Q: What does rVV10 give for ZrMoSe₄ in Pmmn (lattice parameters set to ZrMoS₄ values)?
A: The lowest zone-centre optic mode frequency (negative when imaginary) is 26.07 1/cm.

Q: What does DFT-LDA give for tantalum diboride (TaB₂) in R3̄m?
A: The ΔEf is -0.34 eV per atom.
As measured, TaB2 (hexagonal, P6/mmm) has a formation enthalpy of -209.2 kJ/mol, or -0.7227 eV/atom (298 K).

Task: estimate the N12 result for RhSn2 in Fm-3m (-1% biaxial strain in the (001) plane).
Answer: density of electronic states g(E) within roughly 0.2 eV on either side of the Fermi level 0.380 states/eV per atom, average vF 8.434 10⁵ m/s, energy difference ΔE with respect to the unstrained lattice 2.023 meV per atom and average in-plane stress (σxx + σyy)/2 (tensile > 0) -1.536 GPa

Task: estimate the PET-OMat-S (machine-learned potential) result for Ba₃SSe₂ in Immm.
Answer: G_Hill 21.78 GPa, modulus of elasticity (Hill average) 54.61 GPa, ν_VRH 0.254, longitudinal wave velocity of the polycrystalline aggregate 3.783 km/s, S-wave velocity of the polycrystalline material 2.173 km/s and Debye temperature (elastic) 217.4 K

Q: What does DFT-LDA give for ZrTiCuIn in P4mm (remark: doubtful: it includes the strain energy of another functional's geometry)?
A: The ΔEf is -0.21 eV per atom.

Q: What does PET-OMat-S+D3(BJ) (machine-learned potential) give for Al7As4Sb3 in R3m?
A: The bulk modulus K is 63 GPa.

Q: What does GGA-PBEsol give for KBe₄As₃ in P4/mmm?
A: The bulk modulus K is 48 GPa.

Q: What does PET-MAD-S 1.6 (machine-learned potential) give for NaLaOsH6 in F-43m (remark: without LO-TO splitting)?
A: The highest Γ-point phonon frequency is 1980 1/cm.

Q: What does r²SCAN give for Pb₆S₅ in C2/m ((001) biaxial strain, ε∥ = +2%, ε⊥ = 0)?
A: The density of electronic states g(E) within roughly 0.4 eV on either side of the Fermi level is 0.148 states/eV per atom, the energy difference ΔE with respect to the unstrained lattice is 6.332 meV per atom and the average in-plane stress (σxx + σyy)/2 (tensile > 0) is 1.778 GPa.

Task: estimate the r²SCAN result for Mg2SiTe4 in I-42m.
Answer: maximum phonon frequency at Γ (simulation cell) 364.9 1/cm

Q: What does HSEsol give for SrCaZnGa in F4̄3m?
A: The lowest zone-centre optic mode frequency (negative when imaginary) is 68.10 1/cm.

Q: What does DFT-LDA give for Ra₃SrO₄ in Cmmm?
A: The cell volume per atom is 20.7 A^3/atom.

Q: What does HSE give for Mg₂Cd₂BeSe₅ in Imm2?
A: The computed energy band gap is 2.41 eV.

Task: estimate the GGA-PBEsol result for Ta₂VMoC₄ in R3m (remark: without LO-TO splitting).
Answer: highest Γ-point phonon frequency 698 1/cm

Task: estimate the GGA-PBEsol result for CdSb₂ in Pna2₁.
Answer: bulk modulus K 38 GPa

Task: estimate the optB86b-vdW result for ordered SnS₀.₅Se₀.₅Te in P3m1 ((0001) biaxial strain, ε∥ = +2%, ε⊥ = 0).
Answer: density of electronic states g(E) within roughly 0.2 eV on either side of the Fermi level 0.368 states/eV per atom

Q: What does GGA-PBEsol give for trigonal BaSi2 in P-3m1 (at 0.5 GPa)?
A: The Debye temperature (elastic) is 345.7 K.
Experimentally, BaSi2 (Pnma) at ambient pressure has a Debye temperature of 260 K.

Q: What does HSE06+D3 give for elemental fluorine (F) in R3̄m (under 1 GPa) (remark: doubtful: two programs disagree under rVV10)?
A: The cell volume per atom is 14.2 A^3/atom.

Q: What does HSE give for Hg₂Zn₄SeTe₅ in P3m1?
A: The computed smallest direct gap is 0.506 eV.

Task: estimate the HSE12s result for Mo₃Co in Pm3̄n.
Answer: computed energy band gap 0.00 eV

Q: What does HSE06+BSE give for LuHfSbO6 in P312?
A: The BSE refractive index at 589 nm is 2.036.

Task: estimate the GGA-PBEsol result for LaCr2Si2C in P4/mmm (-1% uniaxial strain along [001]).
Answer: density of electronic states g(E) within roughly 0.2 eV on either side of the Fermi level 0.693 states/eV per atom, energy difference ΔE with respect to the unstrained lattice 1.188 meV per atom and σ_uniaxial (tensile > 0) -2.761 GPa

Task: estimate the PET-OMAD-S (machine-learned potential) result for ordered Cd₀.₅Hg₀.₅S in I4̄2d.
Answer: stiffness matrix element C44 23.84 GPa, ν_VRH 0.379, longitudinal wave velocity of the polycrystalline aggregate 3.579 km/s, S-wave velocity of the polycrystalline material 1.580 km/s and Debye temperature (elastic) 181.6 K

Task: estimate the HSE result for HfMnPdRh in F-43m.
Answer: density of electronic states g(E) within roughly 0.2 eV on either side of the Fermi level 0.519 states/eV per atom, near-EF spin polarization 4.38 % and highest spin magnetic moment among all atomic sites 4.473 μB